First-principles data

At the LAK level, orthorhombic MoCo2B4 (space group Immm, No. 71) shows a computed electronic band gap of 0.00 eV.